First-principles data

InAlP2 (space group P-4m2), Mn on Al's site; HSE06; r_min(Mn–P), charge state q = 0: 2.42 Å; Mn dopant offset from the lattice site at q = 0: 0.01 Å; r_min(Mn–P), charge state q = -1: 2.46 Å; Mn dopant offset from the lattice site at q = -1: 0.00 Å